Computed values

monoclinic Pd5C3Bi (space group C2)
functional: r2SCAN meta-GGA
ρ_calc: 10.00 g cm⁻³
energy above the lowest-energy combination of other phases: 37 meV atom⁻¹
cohesive energy (E_coh): 5.16 eV/atom
D(E_F): 0.38 per eV per atom

cubic CdTe (space group Pa-3)
functional: r2SCAN+rVV10
computed band gap: 0.55 eV
experiment: CdTe (β, F-43m): band gap = 1.44 eV (300 K)

cubic Sr8Ti5Re3O24 (space group Pm-3m)
functional: r2SCAN+U
modulus of rigidity: 109 GPa
Young's modulus: 276 GPa

monoclinic FeHfZrS5 (space group P21/m)
functional: r2SCAN+rVV10
computed band gap: 0.09 eV